DFT results

* amorphous InGaZnO4, Ga atom (bonded to 4 O; 3.54 Å from the defect) at an O vacancy holding one H (charge +1; as H on metal; the missing O was bonded to 3 In and 1 Zn; nearest metals Zn at 1.9 Å, In at 2.0 Å, In at 2.4 Å, In at 2.4 Å and Ga at 3.5 Å): LAK on r2SCAN geometries (remark: such values missed their lab check; a learned potential made the glass) quadrupole coupling C_Q of ⁷¹Ga -13.4 MHz